r2SCAN meta-GGA gives the point defect Zn_N in molybdenum mononitride [Pnma] (chemical potentials bounded by the elemental phases or spontaneous vacancy formation, competing compounds not considered) (remark: not checked against measurements; the perfect host can distort, which makes this less sure) a heat of solution of bulk zinc at the Mo-rich limit of 4.65 eV and a heat of solution of bulk zinc at the N-rich limit of 5.68 eV.